Simulation summary

Within r2SCAN+rVV10, C₆H₁₆Br₆N₄O₄Re [P-1, no. 2] is found to have a spontaneous magnetization of 0.075 T. Within r²SCAN, Sc2Al [P63/mmc] is found to have a PDOS(EF) of scandium 3d orbitals per eV per atom of Sc of 1.15 and a PDOS(EF) of aluminum 3p orbitals per eV per atom of Al of 0.19. Nb2NiS4 [C2/m] was studied in r²SCAN, where its nearest-neighbour bond length d(Ni–S) equals 2.39 Å and its nearest-neighbour bond length d(Nb–S) equals 2.43 Å. Within r²SCAN, Ba₂MgAu₄Al₃ [P-4m2, no. 115] is found to have a Drude plasma energy ħΩ_p of 4.10 eV, an rms electron group velocity at EF of 4.62 ×10⁵ m/s, an electrical resistivity times electron MFP of 15.2 ×10⁻¹⁶ Ω m², a ħω_p,min of 3.52 eV, a maximum plasma energy ħω_p of 4.36 eV and a ρ × λ (best axis) of 13.1 ×10⁻¹⁶ Ω m². NbV2W [Fm-3m] was studied in r²SCAN, where its 400–700 nm absorption cross section per volume of a sphere in water in the small-particle limit equals 10 μm²/μm³ and its 700–1350 nm absorption cross section per volume of a sphere in water in the small-particle limit equals 5.6 μm²/μm³. CdCoIO₆ [P312, no. 149] was studied in r²SCAN, where its Cd 4d orbital occupancy per atom equals 9.9, its occupied Cd 4d band centre relative to the VBM equals -6.84 eV, its Co 3d orbital occupancy per atom equals 7.2, its occupied Co 3d band centre relative to the VBM equals -1.48 eV, its I 5p orbital occupancy per atom equals 1.5 and its occupied I 5p band centre relative to the VBM equals -7.17 eV. C10H11NO2S [P-1] was studied in r2SCAN+rVV10, where its ⟨q_Bader⟩(C) equals 0.28 e, its ⟨q_Bader⟩(H) equals 0.06 e, its ⟨q_Bader⟩(O) equals -1.20 e, its ⟨q_Bader⟩(N) equals -1.29 e and its ⟨q_Bader⟩(S) equals 0.15 e. Within r2SCAN shifted to the HSE06 gap, SnV₄O₁₂ [C2, no. 5] is found to have an energy at which direct absorption first reaches 1 per micrometre of 4.34 eV, a calculated excess of the optical onset over the energy gap of 0.10 eV, an energy at which direct absorption first reaches 10 per micrometre of 4.59 eV, an α_dir(589 nm) of 0.00 per μm and a theoretical maximum power conversion efficiency of a 0.5 μm thick solar cell from direct absorption of 0.0 %.